the reaction CH3C(O)2CHC(CH2)O* + O* → CH3C(O)2CHC(CH)O* + OH* on Ru(10-15) was studied in RPBE//rev-vdW-DF2 (remark: not checked against measurements), where its reaction energy with each species adsorbed separately equals 0.66 eV.
Within r2SCAN+rVV10, the reaction [CH3O3S]* + MoO2Cl2 → Cl* + [CH3O3S]MoO2Cl* at a full inhibitor layer of methanesulfonic acid (bound by MeSO3H → CH3SO3* + ½ H2; 5.9 per nm²) on bare Mo(110) surface (supercell area of 1.54 nm²) (remark: not checked against measurements; a product has no bond to the surface, and might desorb) is found to have a final-state energy with products adsorbed, relative to reactants at infinite separation of -0.28 eV.